Simulation summary

Crystal & Symmetry & System & Theory & Remark & Surface energy γ [J m-2] & experiment \\
\hline
Ag$_9$Cu & P4/m & (110) face, 9.0 Å thick film & HSE & doubtful: it includes the strain energy of another functional's geometry & 0.97 & - \\
AuCu$_4$ & Immm & (010) face, 7.1 Å thick film & HSE & doubtful: it includes the strain energy of another functional's geometry & 1.29 & Cu0.8Au0.2 (alloy): mean surface energy = 1.16 J/m² (1123 K) \\
C$_2$HfNTi$_2$ & I4mm & (110) face, 4.4 Å thick film & optB88-vdW & doubtful: it includes the strain energy of another functional's geometry & 1.87 & - \\
GeMn$_2$ & P6$_3$/mmc & (10$\bar{1}$0) face, 3.6 Å thick film & r²SCAN+SOC & doubtful: it includes the strain energy of another functional's geometry & 1.20 & - \\
MnPt$_2$Zn$_8$ & Immm & (010) face, 10.5 Å thick film & SOGGA & not the ground state; doubtful: it includes the strain energy of another functional's geometry & 1.20 & - \\
YMnGe & P4/nmm & (100) surface, 11.8 Å film & MACE-MPA-0 (machine-learned potential) & - & 1.24 & - \\
CdZnGe2O6 & C2/c & (001) surface, 5.3 Å film & BEEF-vdW & doubtful: it includes the strain energy of another functional's geometry & 1.20 & - \\
AlIrMn$_2$ & F$\bar{4}$3m & (110) face, 6.2 Å thick film & r²SCAN+rVV10 & - & 2.10 & - \\